Calculated properties

Task: estimate the r²SCAN+D3(BJ) result for Tl3Ga3Se4Te2 (Cm).
Answer: average distance from the Tl site to its 4 nearest neighbors 2.769 angstrom

Q: What does DFT (r2SCAN) give for Sr2CaTl2As4 (C2/m)?
A: The average distance from the Tl site to its 4 nearest neighbors is 2.815 angstrom.